Simulation summary

With r2SCAN meta-GGA, we obtain for DyScTe (P4/nmm) (remark: 4f moments left out; the magnetic order is undecided) a net magnetic moment of 0.00 μB per atom.
With r2SCAN meta-GGA, we obtain for ThCr2Si2-type SrPd2Sb2 a net magnetic moment of 0.00 μB per atom.
With r2SCAN+rVV10, we obtain for KAg2PS4 (I-42m) a net magnetic moment of 0.00 μB per atom.
With r2SCAN meta-GGA, we obtain for CaBi2O4 (C2/c) a net magnetic moment of 0.00 μB per atom.
With r2SCAN meta-GGA, we obtain for La5Sn2Te2 (Cmce) a net magnetic moment of 0.00 μB per atom.
Calculations on HfTe3 (P2_1/m) with DFT-LDA yield a net magnetic moment of 0.00 μB per atom.
Calculations on Bi3Te4 (R-3m) with optB86b-vdW yield a net magnetic moment of 0.00 μB per atom.
With r2SCAN meta-GGA, we obtain for ZrMnFe (Amm2) a net magnetic moment of 0.97 μB per atom.
With r2SCAN+rVV10, we obtain for Bi4SeS5 (R-3m) a net magnetic moment of 0.00 μB per atom.
Calculations on CdZn31O16Se16 (C2) with r2SCANh yield a net magnetic moment of 0.00 μB per atom.
Calculations on MoAs2O7 (P2_1/c) with r2SCAN+D4 yield a net magnetic moment of 0.00 μB per atom.
Calculations on VPd15B8 (Cm) with r2SCAN meta-GGA yield a net magnetic moment of 0.11 μB per atom.
Calculations on Y8BiSc18N27 (P-3m1) with r2SCANh yield a net magnetic moment of 0.00 μB per atom.
Calculations on CuInSiS4 (I-4) with r2SCAN meta-GGA yield a net magnetic moment of 0.00 μB per atom.
Calculations on Cd8Ga7AlP8S8 (P1) with r2SCANh yield a net magnetic moment of 0.00 μB per atom.
With r2SCAN meta-GGA, we obtain for Tm2InTe (R-3m) (remark: 4f moments left out) a net magnetic moment of 0.00 μB per atom.
With r2SCAN+rVV10, we obtain for Mg2Ga2O5 (Ima2) a net magnetic moment of 0.00 μB per atom.
Calculations on Ti3BiTe (P2_1/m) with r2SCAN meta-GGA yield a net magnetic moment of 0.00 μB per atom.
Calculations on Zr2Cd3In3 (Pmmm) with r2SCAN meta-GGA yield a net magnetic moment of 0.00 μB per atom.
With HSEsol, we obtain for MgSc16Ge7Se32 (P-43m) a net magnetic moment of 0.00 μB per atom.
Calculations on Hf7SiO16 (Pc) with r2SCAN meta-GGA yield a net magnetic moment of 0.00 μB per atom.
With r2SCAN meta-GGA, we obtain for La3ZnSi3 (Cmcm) a net magnetic moment of 0.14 μB per atom.
With r2SCAN+U, we obtain for AlCrW2O8 (P2/c) a net magnetic moment of 0.00 μB per atom.
With DFT-LDA, we obtain for Y4PtCu3 (Pmm2) a net magnetic moment of 0.00 μB per atom.